Task: estimate the DFT-HSE06 result for substitutional H on the O site in glassy Si2N2O (mean over sites) (remark: this method failed its lab check in oxides; a learned potential made the glass).
Answer: Anderson effective correlation energy U for the 0 charge state -0.37 eV

Q: What does DFT-HSE06 give for substitutional Co on the Al site in glassy Al2O3 (mean over sites) (remark: this method failed its lab check; a learned potential made the glass)?
A: The Anderson effective correlation energy U for the -1 charge state is 3.47 eV.

Task: estimate the DFT-HSE06 result for substitutional Nb on the Al site in glassy Al2HfO5 (mean over sites) (remark: this method failed its lab check; a learned potential made the glass).
Answer: Anderson effective correlation energy U for the +1 charge state 0.99 eV and Anderson effective correlation energy U for the 0 charge state 0.66 eV

Q: What does DFT-HSE06 give for Y vacancy in amorphous Y2O3 (mean over sites) (remark: this method failed its lab check; a learned potential made the glass)?
A: The Anderson effective correlation energy U for the -2 charge state is -0.45 eV.